1. Zr2Ni9Pt [P-4m2]: r²SCAN largest local moment 0.77 Bohr magnetons, net magnetization 0.23 T, absolute spin polarisation at the Fermi level 59 %, energy by which FM order is favored over the best competing order 50 meV per magnetic atom
2. MnVO<sub>4</sub> (manganese vanadium oxide) [Pnc2]: r²SCAN largest local moment 3.03 Bohr magnetons, net magnetization 0.81 T, absolute spin polarisation at the Fermi level 100 %, energy by which FM order is favored over the best competing order 34 meV per magnetic atom
3. Gd2IrTl2 [Pn-3m]: r²SCAN largest local moment 7.11 Bohr magnetons, net magnetization 0.00 T, absolute spin polarisation at the Fermi level 0.0 %, energy by which FM order is favored over the best competing order -7 meV per magnetic atom
4. CrBO<sub>3</sub> [C2/m]: GGA-PBE largest local moment 2.47 Bohr magnetons, net magnetization 0.00 T, energy by which FM order is favored over the best competing order -221 meV per magnetic atom
5. KMnPdBr<sub>5</sub> (potassium manganese palladium bromide) [P2<sub>1</sub>/m]: r²SCAN+U+rVV10 largest local moment 4.52 Bohr magnetons, net magnetization 0.00 T, energy by which FM order is favored over the best competing order -11 meV per magnetic atom
6. CoMnTe (cobalt manganese telluride) [F-43m]: GGA-PBE largest local moment 3.46 Bohr magnetons, net magnetization 0.93 T, absolute spin polarisation at the Fermi level 100 %, energy by which FM order is favored over the best competing order 140 meV per magnetic atom
7. Co<sub>2</sub>NiPdN (cobalt nickel palladium nitride) [P4/mmm]: GGA-PBE largest local moment 1.53 Bohr magnetons, net magnetization 0.88 T, absolute spin polarisation at the Fermi level 76 %, energy by which FM order is favored over the best competing order 40 meV per magnetic atom
8. Mg<sub>3</sub>CoO<sub>4</sub> (magnesium cobalt oxide) [Pm-3m]: r²SCAN+U largest local moment 2.56 Bohr magnetons, net magnetization 0.00 T, energy by which FM order is favored over the best competing order -91 meV per magnetic atom